* CsF8GaSn2 (P-1, No. 2): HSE calculated minimum direct band gap 4.29 eV, calculated band gap in the presence of spin-orbit coupling 4.01 eV, calculated min. direct gap (incl. SOC) 4.28 eV